DFT results

We ran ωB97X-D3(BJ) on the transition structure for formation of SiHCl₂F and SiClF₃ via gas-phase ligand exchange of SiHCl₃ with SiF₄ (singlet pathway) and found that its forming Si–Cl bond length is 2.17 Å and its MBO of the forming Si–Cl bond is 0.83.
When the transition state of the gas-phase ligand exchange RhCl3 + Si(CH3)3(N(CH3)2) → Rh(N(CH3)2)Cl2 + SiCl(CH3)3 (singlet pathway) is calculated with ωB97X-D3(BJ), the forming Si–Cl bond length is 2.39 Å and the MBO of the forming Si–Cl bond is 0.56.